First-principles data

intermetallic BaSrPt [#216], Cu_Pt defect, 1 out of 8 by DFT-PBEsol (remark: doubtful) → ΔE_sub 2.06 eV
rubidium lanthanum chloride (Rb3LaCl6) [#148], neutral V_Rb defect (site 1 of 2), 30-atom host supercell, chemical potentials taken from the elemental phases by hybrid DFT (HSE06) (remark: doubtful: it includes the strain energy of another functional's geometry) → E_form 5.88 eV
Fe2P2O7 (iron(II) pyrophosphate) [#12], Ag_Fe defect, 1 out of 6 by DFT (r2SCAN) → total magnetic moment per cell 21 μB, highest spin magnetic moment among all atomic sites 3.839 μB
Ta4WCrZr2C8 [#2] by MACE-MPA-0 (machine-learned potential) → isotropic aggregate VS 4.060 km s⁻¹, elastic-constant Debye temperature TD 599.4 K
Y3NiSn5 [P-62m], (10-10) surface, 13.3 Å film by hybrid DFT (HSE06) → N(E) within ~0.2 eV of EF 0.377 states/eV per atom
intermetallic NbW2Mo4 [#107], (100) surface, film 7.9 angstroms in thickness by HISS → work function 3.89 eV
CuAlSe2 (copper aluminium diselenide) [#5] by PET-MAD-S 1.6+D3(BJ) (machine-learned potential) → G_VRH 19.10 GPa, VRH Young's modulus 47.87 GPa, Poisson's ratio (Hill) 0.253
Ba8Pt2Pd3 [C2/m], neutral Pt-on-Pd antisite (site 2 of 2), 26-atom cell, from the pure elements by PET-OMAD-S (machine-learned potential) → E_form -0.53 eV
LaOsGe3 [I4mm], (100) surface, 4.4 Å film by DFT-PBEsol → calculated band gap 0.00 eV
intermetallic CrGaAl2 [#139], Co_Cr defect, 1 out of 8 by hybrid DFT (HSE06) → ΔE_sub 0.34 eV
Al2SiO5 [#58], H_O defect (site 4 of 4), 1 out of 20 by PBEsol+D3(BJ) → calculated largest eigenvalue gap in the neighborhood of the Fermi level 2.961 eV, calculated energy separation between the highest filled and lowest empty states 0.871 eV [expt.: undoped Al2SiO5 (andalusite, Pnnm): band gap 9.2 eV (300 K, normal-incidence specular reflectance)]
V2B3 [Cmcm] by DFT (LDA) (remark: doubtful: it includes the strain energy of another functional's geometry) → heat of formation -0.85 eV atom⁻¹ [expt.: formation enthalpy -345.18 kJ/mol (298 K)]